DFT results

Compound, Symmetry, System, Theory, Remark, Result, measured
Ti3Cr2C2N3, #166, "neutral N vacancy (V_{N}) (next to 6 Ti), 40-atom cell", GGA-PBEsol, -, DOS near EF (about ±0.4 eV) 0.598 states/eV per atom; spin polarization P close to the Fermi level 35.19 %; cell spin magnetic moment 12.43 μB; maximum atom-resolved spin moment 1.538 μB, -
Ta2RuCo5, #65, "Zr incorporated on the Ta sublattice (Zr_{Ta}), 1 in 8", HSE, -, DOS near EF (about ±0.4 eV) 0.366 states/eV per atom, -
cubic MoC, -, -, MS-B86bl, -, calculated energy gap 0.00 eV, "band gap = 0 eV (NaCl type, a metal, no gap)"
LaScZn8Ga4, #12, -, LDA, -, calculated energy gap 0.00 eV, -
MgSnP, P4/nmm, -, SevenNet-0 (machine-learned potential), without LO-TO splitting, maximum zone-center phonon frequency (no LO-TO splitting) 331 cm⁻¹, -
HfMoSi, #189, -, TASK, -, DOS near EF (about ±0.2 eV) 0.919 states/eV per atom, -
strontium hexaferrite (SrFe12O19), -, -, PBEsol+DMFT, -, max. long-lived d moment (PM state) 4.706 μB; max. instantaneous d moment 4.732 μB, -
B1 HfC, -, "Ir incorporated on the Hf sublattice (Ir_{Hf}), 1 in 16", HSE, -, DOS near EF (about ±0.4 eV) 0.186 states/eV per atom, -